{"formula": "Re_5 on clean β-Si3N4(0001)", "case": "lowest-energy structure lying parallel to the surface", "xc": "r²SCAN+rVV10", "remark": "the surface is metastable, as it has a lower form; the flat form isn't level", "closest Re···Re contact within the cluster [angstrom]": 2.24, "shortest distance to a surface N atom [angstrom]": 1.98, "Σq_Bader over the cluster atoms [e]": 1.85, "Σm_Hirshfeld over the cluster atoms (spin only) [Bohr magnetons]": 1.9, "cluster/support interaction energy with the isolated cluster kept at its adsorbed geometry (positive for attraction) [eV]": 17.81}
{"formula": "cluster of 6 Re atoms on Mo(110)", "case": "lowest-energy structure lying parallel to the surface", "xc": "r²SCAN+rVV10", "closest Re···Re contact within the cluster [angstrom]": 2.46, "shortest distance to a surface Mo atom [angstrom]": 2.47, "Σq_Bader over the cluster atoms [e]": -2.07, "Σm_Hirshfeld over the cluster atoms (spin only) [Bohr magnetons]": 0.0, "cluster/support interaction energy with the isolated cluster kept at its adsorbed geometry (positive for attraction) [eV]": 24.36}
{"formula": "cluster of 5 Re atoms on Pt(111)", "case": "lowest-energy non-flat-lying structure", "xc": "r²SCAN+rVV10", "remark": "the program warned about an electronic state", "closest Re···Re contact within the cluster [angstrom]": 2.42, "shortest distance to a surface Pt atom [angstrom]": 2.56, "Σq_Bader over the cluster atoms [e]": 1.79, "Σm_Hirshfeld over the cluster atoms (spin only) [Bohr magnetons]": 0.0, "cluster/support interaction energy with the isolated cluster kept at its adsorbed geometry (positive for attraction) [eV]": 15.65}